When post-perovskite MgGeO3 in Cmcm (at 2 GPa) is calculated with HSE06, the longest center-to-vertex distance in the O coordination polyhedron is 2.023 Å and the volume strain ε$_{V}$ is -1.030 %.
When C$_{4}$H$_{5}$N$_{3}$O$_{5}$ in P$\bar{1}$, #2 (-0.75% biaxial strain in the (001) plane) is calculated with HSE06+D3, the longest center-to-vertex distance in the O coordination polyhedron is 1.228 Å.
We ran PBEsol on Sb$_{7}$O$_{5}$F$_{11}$ in C2, #5 (at 2.5 GPa) and found that its longest center-to-vertex distance in the O coordination polyhedron is 2.225 Å and its volume strain ε$_{V}$ is -6.294 %.
When C$_{20}$H$_{17}$ClN$_{2}$O$_{4}$ in P1, #1 (at 1.5 GPa) is calculated with rVV10, the longest center-to-vertex distance in the O coordination polyhedron is 1.498 Å and the volume strain ε$_{V}$ is -7.470 %.
We ran r2SCAN on PbTi$_{3}$O$_{7}$ in P2$_{1}$/m, #11 (-3% uniaxial strain along [100]) and found that its longest center-to-vertex distance in the O coordination polyhedron is 2.221 Å and its average transverse strain is 0.784 %.
When C18H8N4O2 in C2/m (at 2 GPa) is calculated with HSE06+D3, the longest center-to-vertex distance in the O coordination polyhedron is 1.227 Å and the volume strain ε$_{V}$ is -9.124 %.
When nitrosyl chloride in Pnma, #62 (at 3 GPa) is calculated with HSE06+D3, the longest center-to-vertex distance in the O coordination polyhedron is 1.114 Å and the volume strain ε$_{V}$ is -16.38 %.
We ran HSE06 on germanium dioxide in C2/m, #12 (+0.5% uniaxial strain along [001]) and found that its longest center-to-vertex distance in the O coordination polyhedron is 1.746 Å and its average transverse strain is -0.167 %.